First-principles data

Mn2AuSnS4 (I-42m) was studied in DFT (r2SCAN), where its density of states within about 0.2 eV of the Fermi level equals 0.570 states/eV per atom and its largest spin moment on one atom equals 4.050 μB. La2Pd2Cu (C2/m) was studied in DFT (PBEsol), where its density of states within about 0.2 eV of the Fermi level equals 0.696 states/eV per atom.